| Crystal | System | Method | Electronic density of states near the Fermi level (within about 0.4 eV) [states/eV per atom] |
|---|---|---|---|
| Ta₃AlC₂ MAX phase | Si_C defect, 1 out of 16 | r²SCAN+SOC | 0.200 |